Calculated properties

Crystal & Symmetry & System & Functional & Remark & Result \\
\hline
zinc-blende GaAs & F-43m & Ni on Ga's site, in its lowest form at each charge & HSE06 & - & Fermi level above E$_{V}$ at which the stable charge state changes between 0 and -1, for a hydrostatic volume change of -1.5% 0.120 eV; Fermi level above E$_{V}$ at which the stable charge state changes between 0 and -1, for a hydrostatic volume change of +1.5% 0.101 eV; thermodynamic transition level 0/-1 above the valence band edge for -2% biaxial strain on (001), in the most stable defect orientation 0.023 eV; thermodynamic transition level (0/-1) relative to the valence band maximum, uniaxial stress along [110] giving -1% strain, energetically preferred orientation 0.048 eV; thermodynamic transition level (0/-1) relative to the valence band maximum, uniaxial stress along [110] giving +1% strain, energetically preferred orientation 0.046 eV \\
hexagonal niobium diboride & P6/mmm & one H atom captured by the Nb monovacancy & PBEsol on rescaled r2SCAN geometries & not checked against measurements; the real crystal is probably full of vacancies, unlike this ideal one & log₁₀ c$_{v}$ for 50% H trapping at 100 °C (c$_{v}$ in vacancies per host atom) -16.5; log₁₀ c$_{v}$ for 50% H trapping at 400 °C (c$_{v}$ in vacancies per host atom) -9.6; log₁₀ c$_{v}$ for 50% H trapping at 800 °C (c$_{v}$ in vacancies per host atom) -6.5 \\
cubic ordered Mg$_{0.75}$Cd$_{0.25}$Te & P$\bar{4}$3m & Cu atom occupying a Cd lattice site (Cu$_{\mathrm{Cd}}$), an ordered alloy, in the growth that favours it most, with chemical potentials relative to the elements of -0.07 eV for Cu and -0.94 eV for Cd & r2SCAN+rVV10 with HSE06 band edges & not checked against measurements & E$_{f}$(q = +1, E$_{F}$ = E$_{VBM}$) 0.78 eV; E$_{f}$(q = 0, E$_{F}$ = E$_{VBM}$) 1.04 eV; E$_{f}$(q = -1, E$_{F}$ = E$_{VBM}$) 1.93 eV; formation energy with the Fermi level at midgap 0.55 eV \\
adsorbed aluminum cluster of 3 atoms on clean RuO$_{2}$(110) & - & lowest flat-lying form & PBEsol & the slab's magnetism may be an artefact & smallest Al-Al separation within the cluster 2.80 Å; nearest-neighbour distance to surface O 1.76 Å; q$_{B}$(cluster) 4.99 e; total Hirshfeld spin moment of the cluster 0.0 Bohr magnetons; adhesion energy from a single-point free-cluster reference at the supported geometry (positive if bound) 10.57 eV \\
otherwise hydrogen-passivated Si$_{0.75}$Ge$_{0.25}$(001)-2×1 surface & - & band of the Si-Si stretch of SiH3 bonded to Si (mixed with the motion of the slab's own bonds; 2 modes per cell) at the reacting site after the step Si2H6(g) → SiH3* + SiH3* (at the two atoms of one dimer (bare Si and bare Si)), 2.4 nm² cell & r2SCAN+rVV10 & the product may have lower forms & ω$_{harm}$ (intensity-weighted mean) 465 cm-1; ν̃_harm with H replaced by ²H 462 cm-1 \\
As dangling bond (backed by one Al, one Ga and one In) with added NH2 near the interface of Al2O3 on As-terminated In0.5Ga0.5As(001) & - & 0.8 Å into the In0.5Ga0.5As from interface 2, the lower As-terminated (001) face of In0.5Ga0.5As against Al2O3 & HSE06 & one site in one model; the defect moves or rebonds away from this site; the site was built around H, so may be tight; a lower structure may be missing; the passivant also bonds to other atoms; not checked against measurements & NH$_{2}$ dissociation energy to the free NH$_{2}$ radical, Fermi level at the valence-band edge of In$_{0.5}$Ga$_{0.5}$As 2.29 eV; binding energy of NH$_{2}$ relative to the free radical (positive = bound), Fermi energy at the In$_{0.5}$Ga$_{0.5}$As gap centre 2.55 eV \\
clean Co(0001) surface & - & surface Co atom (bonded to 9 Co, and to C and O of the adsorbate; level with the adsorbate-free surface's top heavy atom; one of 3 alike) beside intact adsorbed tricarbonyl(1,3-cyclohexadiene)ruthenium, coverage 1.19 per nm² & r2SCAN ΔSCF on r2SCAN+rVV10 geometries & its lab check passed, but had no case like this; about the mean of a spin-split line & ΔE$_{B}$(Co 2p3/2) relative to the substrate line -0.05 eV; initial-state Co 2p3/2 chemical shift referenced to the substrate signal -0.11 eV; final-state contribution to the Co 2p3/2 core-level shift relative to the substrate peak 0.06 eV \\
an isolated pair of neutral Ta and Hg atoms & - & lowest electronic state found, classical scattering by the repulsive part of the potential, by centre-of-mass energy & scalar-relativistic LDA & not checked against measurements & momentum-transfer cross section at 100 eV 5.61 Å²; momentum-transfer cross section at 300 eV 3.71 Å²; momentum-transfer cross section at 1000 eV 2.22 Å²; momentum-transfer cross section at 3000 eV 1.31 Å² \\
dissociation of adsorbed MoCl$_{4}$ into adsorbed MoCl$_{3}$ and Cl on NH-precovered Mo(321) (12.6 NH per nm²) & - & 1.11 nm² cell & rev-vdW-DF2 & this method missed its lab check on clean surfaces' barriers; it may split as it lands & activation energy from the adsorbed reactant 0.93 eV \\
HF-assisted aqueous peroxyacetic acid oxidation of Si-H in the Si(SiH$_{3}$)(OH)$_{2}$-H model cluster of silicon & - & 3 further explicit waters, etchant at 1 mol/L, its parts already together, multistep oxidation & PBE0-D3(BJ)/SMD//B3LYP-D4 & this method missed its lab check & activation free energy at 25 °C (largest rise from the reactants or any earlier minimum) 81.3 kJ mol⁻¹; common logarithm of the transition-state theory (TST) rate per bond per second with 1 molar pre-associated etchant at 25 °C -1.4 \\
MgO & Fm-3m & Al on Mg's site next to interstitial H, charge +1, spin 1/2, about Cs symmetry, nucleus: Mg with 1 H at 1.84 Å and 6 O at 2.03 to 2.43 Å, 1.84 Å from the atom with the most spin & r2SCAN on HSE06 geometries & this charge is never the stable one & C$_{Q}$(²⁵Mg) 3.88 MHz; N↑ − N↓ in the atom's Voronoi cell 0.003 electrons \\
2H-aluminium nitride & - & B-Li pair (B$_{\mathrm{Al}}$–Li$_{\mathrm{Al}}$), charge 0, spin 1, about C1 symmetry, nucleus: Al with 4 N at 1.87 to 1.96 Å, 1.96 Å from the atom with the most spin & PBEsol on HSE06 geometries & - & quadrupole coupling constant C$_{Q}$(²⁷Al) 5.49 MHz; N↑ − N↓ in the atom's Voronoi cell 0.001 electrons \\
gas-phase protolysis Pt(MeCp)(CH3)2(OH) + H2O → Pt(MeCp)(CH3)(OH)2 + CH4 & - & - & ωB97X-D3(BJ) & - & activation entropy at 298 K and 1 bar relative to the separated reactants on the singlet surface -157.6 J/(mol K); ΔE$_{ZPE}$ (singlet TS minus separated reactants) -3.7 kJ mol⁻¹ \\
a-In–Ga–Zn–O with cation ratio In:Ga:Zn = 3:2:1 & - & In atom (bonded to 5 O; to 6 O without the defect; 2.46 Å from the defect) at an O vacancy holding one H (charge +1; as H on metal; the missing O was bonded to 2 In, 1 Ga and 1 Zn; nearest metals Ga at 1.8 Å, Zn at 2.1 Å, In at 2.2 Å, In at 2.5 Å and In at 3.4 Å) & HSE06 on r2SCAN geometries & such values missed their lab check, which had only other elements; a learned potential made the glass & ¹¹⁵In quadrupole coupling C_Q (eQV_zz/h) -235 MHz \\
amorphous In-Ga oxide (In:Ga = 1:2) & - & O atom (bonded to 1 In and 2 Ga at 1.81 to 2.20 Å) (the higher in coupling of 2 such), defect-free, quenched sample 6 & LAK on r2SCAN geometries & such values missed their lab check; a learned potential made the glass & nuclear quadrupole coupling constant C_Q of ¹⁷O 6.08 MHz \\
the aqueous oxidation of the Ge-Si bond of GeH(SiH3)(OH)-SiH3 (a cluster model of SiGe) by peracetic acid with HF & - & 3 further explicit waters, etchant at 1 mol/L, its parts already together, multistep oxidation & ωB97M-V/C-PCM//B3LYP-D4 & this method missed its lab check; the change with temperature is unreliable; ωB97M-V's barriers for Ge and SiGe are far above those from measured etch rates & common logarithm of the transition-state theory (TST) rate per bond per second with 1 molar pre-associated etchant at 80 °C -1.1 \\